Calculated properties

- HfTiC2 [P4/mmm], Mn substituting for Ti, 25% Mn: DFT (PBEsol) (remark: doubtful: the average over energy may be far from the value at the Fermi level itself, and can even change the other way) density of states within about 0.4 eV of the Fermi energy 0.189 states/eV per atom
- YSc₃In₂N₆ [Pmmm]: DFT (PBEsol) ΔH_f -1.24 eV atom⁻¹
- WMoSe4 [Pmma], sheet, 4 layers: r2SCAN+rVV10 (remark: doubtful) average electron effective mass 0.74 m_0
- KSbO₃(112̄0) slab [R3̄], 5.5 Å thick film: DFT (PBE) ionization potential (IP) 6.09 eV
- SnGe3Si2N8 [Pm], neutral N vacancy (site 2 of 8), 28-atom cell: DFT (r2SCAN) net spin magnetic moment per cell 0.958 Bohr magnetons, largest single-site spin moment (m_max) 0.082 Bohr magnetons
- K₂Li₈TaNbO₁₀ [P1]: DFT (PBEsol) V/N 10.8 Å3/atom
- Li₃Au [Fm3̄m], neutral lithium vacancy (next to 8 Li), cell size N_atoms = 32: DFT (PBEsol) mean outward NN displacement Δr around the defect -0.199 Å, maximum host-atom displacement Δr_max 0.199 Å
- K4SnI6 [Pbam]: PBE0 calculated band-gap energy 4.02 eV